Simulation summary

| Compound | Symmetry | Case | Functional | Remark | ΔH$_{f}$ [eV per atom] |
|---|---|---|---|---|---|
| HfTiCu$_{3}$ | P4mm | 1/1 SL | r2SCAN meta-GGA | doubtful: it includes the strain energy of another functional's geometry | -0.13 |
| VMoGe$_{4}$ | Cmme | 2/2 SL | r2SCAN+SOC | - | -0.09 |
| HfTiV$_{6}$ | P2$_{1}$/m | 2/2 SL | DFT (PBEsol) | - | 0.06 |
| chalcopyrite MgSiSb$_{2}$ | - | - | TPSS | doubtful: it includes the strain energy of another functional's geometry | -0.04 |